## rhombohedral CsIBr2 (cesium dibromoiodide) (space group No. 166)
HSE06 hybrid DFT results
theoretical lowest direct bandgap: 3.12 eV

## rock-salt barium oxide
r²SCAN+rVV10 results
formation energy: -2.83 eV/atom
experiment: formation enthalpy -553.5 kJ/mol

## rhombohedral RbNaTa2O6 (space group No. 160)
r2SCAN meta-GGA results
net magnetic moment μ: 0.00 μB per atom

## orthorhombic LaTe3 (lanthanum tritelluride) (space group No. 63)
DFT (PBEsol) results
superconducting coherence length in the clean limit: 936 nm
product λ⟨ω²⟩ of EPC constant and mean square phonon frequency: 57 meV²
relative width of the superconducting gap distribution on the Fermi surface: 86 %
λL (clean limit): 44 nm
logarithmic average phonon frequency ω_log: 9.2 meV

## cubic NaIrHgH6 (space group No. 216)
r2SCAN meta-GGA results
calculated density: 8.16 g cm⁻³
cohesive energy: 2.62 eV/atom

## NaLi2AgSe2 (space group Ibam)
HSE06 hybrid DFT results
net magnetic moment μ: 0.00 μB per atom

## trigonal Li2TiBr6 (space group No. 162), gap: HSE06, wavelength: 589, thickness: 500
an independent-particle absorption spectrum (r²SCAN+rVV10, shifted to HSE06's gap) results
theoretical absorption onset relative to the band gap: 0.03 eV
polarization anisotropy of the absorption onset: 0.12 eV
absorption coefficient at 589 nm: 0.00 per μm
theoretical maximum solar cell efficiency for a film 500 nm thick: 10.0 %
refractive index at a wavelength of 589 nm: 2.40
double refraction for 589 nm light: 0.014

## trigonal TaNbSe2Cl2 (space group No. 156)
HSE06 hybrid DFT results
theoretical E_gap: 1.44 eV

## tetragonal Be2SiS4 (space group No. 82)
r2SCAN meta-GGA results
formation energy: -0.97 eV/atom

## monoclinic Cu2IrO3 (space group No. 12)
r2SCAN meta-GGA results
theoretical E_gap: 0.00 eV

## tetragonal Na2CaRhSi (space group No. 129)
r2SCAN meta-GGA results
net magnetic moment μ: 0.00 μB per atom

## monoclinic TlSnF3 (space group No. 9)
HSE06 hybrid DFT results
theoretical lowest direct bandgap: 4.18 eV

## trigonal CsTaWN4 (space group No. 159)
r2SCAN meta-GGA results
mean atomic volume: 21.5 A^3/atom

## hexagonal CaCd2 (space group No. 194)
r2SCAN meta-GGA results
formation energy: -0.37 eV/atom

## tetragonal Ba4HgGa (space group No. 123)
r²SCAN with the coupling to phonons results
electronic specific heat coefficient γ calculated with r2SCAN: 13.29 mJ/(mol K²)

## orthorhombic FrPb2Ta3O10 (space group No. 38)
r2SCAN meta-GGA results
mean atomic volume: 15.3 A^3/atom